Compound	Symmetry	Case	Theory	Remark	Result	observed
orthorhombic EuPd2Al	Pnma, #62	-	r²SCAN	-	bulk modulus 86 GPa	-
monoclinic BaAs2P	C2/m, #12	-	r2SCAN+rVV10	-	energy of formation -0.80 eV/atom	-
rhombohedral CaBi3O6	R-3, #148	-	r2SCAN+rVV10	-	computed band gap 0.00 eV	-
(10-10)-oriented V2CAs MAX phase surface	-	-	r²SCAN	-	surface energy 1.60 J/m2	-
(001)-oriented tetragonal HfTaVN surface	P4/nmm, #129	-	r²SCAN	-	work function 2.91 eV	-
D019 Co3Pt	-	-	r²SCAN	-	largest atomic moment 2.05 μB; magnetisation 1.47 T; size of the spin polarisation at Fermi level 43 %; lead of parallel spins over the best other order 98 meV per magnetic atom	saturation magnetisation = 1.382 T (hexagonal)
cubic Sr4Os6O19	I23, #197	-	r²SCAN	-	shear modulus 51 GPa; Young's modulus 135 GPa	-
cubic Sc2CoZn	Fm-3m, #225	elements: metals	r²SCAN	-	energy of the cheapest swap of two unlike atoms -0.19 eV	-
tetragonal Cu2HgO4	I41/a, #88	-	r²SCAN	-	energy of formation -0.56 eV/atom	-
YCCl	C2/m	-	r2SCAN+rVV10	-	bulk modulus 36 GPa	-
(001)-oriented monoclinic Cu2CdSiSeS3 surface	Cm, #8	-	HSE06, as a correction to r2SCAN+rVV10	-	ionisation energy by HSE06 5.55 eV; electron affinity by HSE06 at the most stable face 3.41 eV	-
tetragonal Ni12CuGe3	P4/mmm, #123	-	r²SCAN	the magnetic order is undecided	net moment 0.20 μB/atom	-
(131)-oriented orthorhombic TbNiGe2 surface	Cmcm, #63	spin-restricted	GGA-PBEsol	-	work function 4.16 eV	-
tetragonal NbV3O10	P-4m2, #115	-	r2SCAN+rVV10	-	energy of formation -2.52 eV/atom	-
AlTi15O32	P-4m2	-	r2SCANh	-	computed band gap 0.51 eV	-
rhombohedral Ce2NiRh3	R-3m, #166	-	r2SCAN+rVV10	-	shear modulus 53 GPa; Young's modulus 143 GPa	-